Calculated properties

* C₁₆H₂₂F₄I₂N₂ in No. 2: r2SCAN+rVV10 minimum H–N interatomic distance 1.02 Å, minimum C–H interatomic distance 1.09 Å, minimum C–F interatomic distance 1.34 Å, shortest C–C distance 1.38 Å, minimum C–I interatomic distance 2.12 Å
* Sr₂PdZn₃Ga₄ in No. 115: r²SCAN minimum Pd–Ga interatomic distance 2.54 Å, minimum Zn–Ga interatomic distance 2.54 Å, minimum Sr–Zn interatomic distance 3.33 Å
* CoPd₅Se in No. 123: r²SCAN minimum Pd–Se interatomic distance 2.56 Å, minimum Co–Pd interatomic distance 2.73 Å, shortest Pd–Pd distance 2.73 Å
* Mg₅Pd₆Zn in No. 71: r²SCAN minimum Pd–Zn interatomic distance 2.66 Å, minimum Mg–Pd interatomic distance 2.70 Å
* C₁₇H₂₃Cl₂N₃O₂Zn in No. 1: r2SCAN+rVV10 minimum H–C interatomic distance 1.08 Å, minimum N–C interatomic distance 1.28 Å, minimum C–O interatomic distance 1.33 Å, minimum N–Zn interatomic distance 2.09 Å, minimum Zn–Cl interatomic distance 2.23 Å
* (NH₄)₂CdNi(SCN)₆ in No. 14: r2SCAN+rVV10 minimum N–H interatomic distance 1.03 Å, minimum C–N interatomic distance 1.17 Å, minimum C–S interatomic distance 1.64 Å, minimum Ni–N interatomic distance 2.03 Å, minimum Cd–S interatomic distance 2.70 Å
* Sr3Pd2Bi3 in Cmcm: r2SCAN+rVV10 minimum Pd–Bi interatomic distance 2.78 Å, minimum Sr–Bi interatomic distance 3.36 Å, minimum Sr–Pd interatomic distance 3.38 Å
* CsCo₄Cl₈ in No. 143: r2SCAN+U+rVV10 minimum Co–Cl interatomic distance 2.26 Å, minimum Cs–Cl interatomic distance 3.66 Å
* MnSn2O6 in P42/mnm: r2SCAN+U minimum Mn–O interatomic distance 1.91 Å, minimum Sn–O interatomic distance 2.05 Å
* LiTl₃O₂ in No. 12: r2SCAN+rVV10 minimum Li–O interatomic distance 1.96 Å, minimum Tl–O interatomic distance 2.45 Å
* Zn3PBr2Cl in Pm: r2SCAN+rVV10 minimum Zn–P interatomic distance 2.26 Å, minimum Zn–Cl interatomic distance 2.29 Å, minimum Zn–Br interatomic distance 2.54 Å
* Na₂La₂PaSe₆ in No. 12: r2SCAN+rVV10 minimum Pa–Se interatomic distance 2.85 Å, minimum La–Se interatomic distance 3.00 Å, minimum Na–Se interatomic distance 3.02 Å
* Y₄SbS₂ in No. 63: r²SCAN minimum Y–S interatomic distance 2.67 Å, minimum Y–Sb interatomic distance 3.05 Å
* Ti4Mo3Pd in Pmmm: r²SCAN minimum Ti–Mo interatomic distance 2.66 Å, minimum Ti–Pd interatomic distance 2.73 Å
* Ti₃Ni in No. 63: r²SCAN minimum Ti–Ni interatomic distance 2.50 Å, shortest Ti–Ti distance 2.75 Å
* Ba₂Pd₆BSb in No. 166: r²SCAN minimum Pd–B interatomic distance 2.12 Å, minimum Pd–Sb interatomic distance 2.73 Å, minimum Ba–Pd interatomic distance 3.22 Å
* La4RhZn in F-43m: r²SCAN minimum La–Rh interatomic distance 2.91 Å, shortest Zn–Zn distance 2.99 Å, minimum La–Zn interatomic distance 3.49 Å
* Pt(NO₃)₂ in No. 14: r2SCAN+rVV10 minimum N–O interatomic distance 1.20 Å, minimum Pt–O interatomic distance 1.99 Å
* Co₂Ni₂Ga in No. 166: r²SCAN shortest Co–Co distance 2.41 Å, minimum Co–Ga interatomic distance 2.44 Å, minimum Ni–Ga interatomic distance 2.44 Å
* Ti5ZnSb3 in P63/mcm: r²SCAN minimum Ti–Zn interatomic distance 2.60 Å, shortest Ti–Ti distance 2.75 Å, minimum Ti–Sb interatomic distance 2.79 Å
* La₃Cu₂Al₃ in No. 63: r²SCAN minimum Cu–Al interatomic distance 2.53 Å, minimum La–Cu interatomic distance 3.08 Å, minimum La–Al interatomic distance 3.10 Å
* Y₃SbSe₆ in No. 36: r2SCAN+rVV10 minimum Sb–Se interatomic distance 2.64 Å, minimum Y–Se interatomic distance 2.84 Å
* Pr₂Ni₇ in No. 166: r²SCAN shortest Ni–Ni distance 2.43 Å, minimum Pr–Ni interatomic distance 2.87 Å
* Am₆ReO₁₂ in No. 148: r²SCAN minimum Re–O interatomic distance 1.97 Å, minimum Am–O interatomic distance 2.24 Å
* Sr₃Zn₂Ga₃ in No. 63: r²SCAN shortest Ga–Ga distance 2.63 Å, minimum Zn–Ga interatomic distance 2.65 Å, minimum Sr–Zn interatomic distance 3.22 Å, minimum Sr–Ga interatomic distance 3.23 Å
* BaCuCmTe3 in Cmcm: r2SCAN+rVV10 minimum Cu–Te interatomic distance 2.64 Å, Cm–Te nearest-neighbor distance 3.06 Å, minimum Ba–Te interatomic distance 3.46 Å
* LaMgSn₆ in No. 123: r²SCAN shortest Sn–Sn distance 3.15 Å, minimum Mg–Sn interatomic distance 3.17 Å, minimum La–Sn interatomic distance 3.44 Å
* LaIrGa₂ in No. 11: r²SCAN minimum Ir–Ga interatomic distance 2.59 Å, minimum La–Ir interatomic distance 2.96 Å
* Ba2Ir12Si7 in P-6: r²SCAN minimum Ir–Si interatomic distance 2.28 Å, minimum Ba–Si interatomic distance 3.14 Å
* IrGa2Ge in Cmcm: r²SCAN shortest Ga–Ga distance 2.45 Å, minimum Ir–Ge interatomic distance 2.52 Å
* SrNiIrCu in R3m: r²SCAN minimum Ni–Ir interatomic distance 2.43 Å, minimum Ir–Cu interatomic distance 2.46 Å, minimum Sr–Ni interatomic distance 2.87 Å
* La4SBr5 in C2/m: r2SCAN+rVV10 minimum La–S interatomic distance 2.75 Å, minimum La–Br interatomic distance 3.03 Å